Ru(0001) surface with a monolayer of hydrogen adsorbed at fcc hollow sites, surface Ru atom (bonded to 3 H and 9 Ru, and to Si of the adsorbate; 0.1 Å above the adsorbate-free surface's top heavy atom) beside intact adsorbed SiH2(NEt2)2, adsorbed at an areal density of 0.63/nm² by r2SCAN ΔSCF on r2SCAN+rVV10 geometries (remark: its lab check passed, but had no case like this; at best metastable, as a reacted form is lower) → Ru 3d5/2 core-level binding energy relative to E_F (calibrated against one experimental peak) 279.76 eV, XPS chemical shift of Ru 3d5/2 from the substrate component -0.23 eV, Ru 3d5/2 CLS in the initial-state approximation, relative to the substrate peak -0.12 eV, Ru 3d5/2 XPS shift due to final-state effects, measured from the substrate's own peak -0.11 eV
bare RuAl(110), surface Ru atom (bonded to 6 Al and 4 Ru, and to Ru of the adsorbate; level with the adsorbate-free surface's top heavy atom) beside intact adsorbed RuCp2, coverage 1.00 per nm² by PBEsol ΔSCF on r2SCAN+rVV10 geometries (remark: its lab check passed, but had no case like this; partly dissociated, with a bond stretched by over 18%; its calibration, in a metal, may not carry over; at best metastable, as a reacted form is lower) → Ru 3d5/2 core-level binding energy relative to E_F (calibrated against one experimental peak) 278.87 eV